First-principles data

* interstitial N in a TiN(001)/a-Ta₂O₅/TiN(001) stack with an excess of 5.2 O per nm², d = 0.8 Å from the electrode's outermost plane, interface 1, 8.6×10¹³ cm^-2: r2SCAN meta-GGA (remark: one site in one model) number of Bader electrons that the electrode gains from the defect -0.86, length of the N atom's shortest bond, to N 1.360 Å, Bader charge of the N atom -0.88 e